With PBE+D3(BJ), we obtain for W4S3Se5 (space group Cm) (+0.75% biaxial strain in the (100) plane) a cell volume per atom of 19.1 Å3/atom. With DFT (PBEsol), we obtain for YInGa2Al2Sb6 (space group Cm, #8) a cell volume per atom of 31.6 Å3/atom. Calculations on Al2PAs (space group P3m1, #156) ((0001)-plane biaxial strain: +3%) with DFT (PBEsol) yield a total energy per atom referenced to zero strain of 20.05 meV atom⁻¹ and a mean biaxial stress (tension positive) of 4.762 GPa. Calculations on a 2D slab of MoSeTe with HSE06@PBE yield a calculated min. direct gap of 1.594 eV. Calculations on InAlPBi (space group Pm, #6) with PET-OMAD-S+D3(BJ) (machine-learned potential) yield a bulk modulus B0 of 56 GPa. With mBJ, we obtain for ScPb2TaO6 (space group Amm2, #38) (remark: doubtful) an electron effective mass of 2.25 m0. With PBE+D3, we obtain for SiGe2N4 (space group P2_1/m, #11) an electron effective mass of 0.36 m0. Calculations on Hf3Zr2CN4 (space group R3m) with DFT (PBE) yield a calculated band-gap energy of 0.00 eV.